DFT results

1. (100) PbS₂ surface (Pnnm, #58), 10.8 Å thick layer: r²SCAN surface energy 0.37 J/m²